Within HSE, Cu2Ge2Te3 [R-3m, rhombohedral] is found to have a theoretical band gap of 0.81 eV.
Within HSE, InLuN2 [P3m1, trigonal] is found to have a theoretical band gap of 1.75 eV.